First-principles data

At the PBE level, the orthorhombic CrGeTe2 (001) surface (space group Pnnm) (8.2 Å thick film) shows a WF of 4.36 eV.
At the PBEsol level, a (11-20)-oriented film of Al2MgSi2 (thickness ≈ 8 Å, indices referred to the ordered cell, Sn substituted for the outermost Al) shows a WF of 4.40 eV.